| formula | symmetry | method | valence spin splitting [meV] | valence spin splitting coefficient α [eV Å] | conduction spin splitting [meV] | conduction spin splitting coefficient α [eV Å] |
|---|---|---|---|---|---|---|
| GaCu$_{2}$AsSe$_{4}$ | I-42m | r2SCAN+SOC | 7 | 0.19 | 5 | 0.21 |
| AcSeCl | Pnma | r2SCAN+SOC | 0.00 | 0.00 | 0.00 | 0.00 |